Calculated properties

Q: What does BEEF-vdW, on RPBE's structures give for the (101) surface of L10 NiCu?
A: The E_ads of COOH (BEEF-vdW) is -0.93 eV, the E_ads(COOH) − E_ads(HCOO) (BEEF-vdW) is 0.38 eV and the E_ads of HCOO (BEEF-vdW) is -1.31 eV.

Task: estimate the BEEF-vdW, on RPBE's structures result for the (001) surface of Cu12Ga3Ge (space group Pmm2) (slab: large).
Answer: E_ads of COOH (BEEF-vdW) -0.20 eV, E_ads of HCOO (BEEF-vdW) -1.21 eV and E_ads(COOH) − E_ads(HCOO) (BEEF-vdW) 1.02 eV

Q: What does BEEF-vdW, on RPBE's structures give for the (110) surface of CsCl-type TiCo?
A: The E_ads of COOH (BEEF-vdW) is -2.09 eV, the E_ads(COOH) − E_ads(HCOO) (BEEF-vdW) is 0.98 eV and the E_ads of HCOO (BEEF-vdW) is -3.07 eV.

Task: estimate the BEEF-vdW, on RPBE's structures result for the (110) surface of Li2MgIn (space group Fm-3m).
Answer: E_ads of COOH (BEEF-vdW) -1.24 eV, E_ads(COOH) − E_ads(HCOO) (BEEF-vdW) 1.70 eV and E_ads of HCOO (BEEF-vdW) -2.95 eV